Simulation summary

We ran PET-MAD-S 1.6 (machine-learned potential) on orthorhombic BeHg3Se2Te2 (space group #25) (remark: without LO-TO splitting) and found that its highest optical phonon frequency at Γ is 429 cm^-1. We ran SevenNet-0 (machine-learned potential) on orthorhombic CsAg2Br3 (space group #63) (remark: without LO-TO splitting) and found that its highest optical phonon frequency at Γ is 159 cm^-1. We ran PET-OMat-S (machine-learned potential) on trigonal Pb3Hg3S2Se4 (space group #164) (remark: without LO-TO splitting) and found that its highest optical phonon frequency at Γ is 220 cm^-1. We ran rVV10 on C12O12Ru4S4 (space group I-43m) (at 1.5 GPa) (remark: without LO-TO splitting) and found that its highest optical phonon frequency at Γ is 2071 cm^-1.